DFT results

Within r2SCAN+rVV10, polar orthorhombic (Pca21) ZrO2 with Ge on 6.25% of the cation sites ((111) epitaxial film, biaxial strain of -2%, alloy modelled by one Zr30Ge2O64 SQS, spatially uniform switching via a tetragonal structure) is found to have an average displacement of the anions with respect to the cations of 0.481 Å and an average effective charge carried by an anion during switching of -1.95 e.
Mg-substituted polar orthorhombic HfO2 with Mg on 3.12% of cation sites and 1.56% of the O sites vacant to compensate it ((001)-oriented film at -1% epitaxial strain, biaxial, one Hf31MgO63 special quasirandom structure, uniform switching through the Pbcm phase, oxygen ions passing through the cation planes) was studied in r2SCAN+rVV10, where its average displacement of the anions with respect to the cations equals 0.689 Å and its average effective charge carried by an anion during switching equals -1.99 e.
polar orthorhombic (Pca21) ZrO2 with Y on 6.25% of the cation sites and compensating vacancies on 1.56% of the O sites ((111) film at -3% biaxial strain, one quasi-random Zr30Y2O63 cell, uniform polarization reversal with the polar and spacer layers swapping roles) was studied in r2SCAN+rVV10, where its average displacement of the anions with respect to the cations equals 0.562 Å and its average effective charge carried by an anion during switching equals -1.98 e.
Within r2SCAN+rVV10, Lu-substituted polar orthorhombic HfO2 with Lu on 6.25% of cation sites and 1.56% of the O sites vacant to compensate it (stress-free, one Hf30Lu2O63 SQS, homogeneous ferroelectric reversal along the tetragonal-mediated path) (remark: the tetragonal structure is distorted) is found to have an average displacement of the anions with respect to the cations of 0.541 Å and an average effective charge carried by an anion during switching of -1.95 e.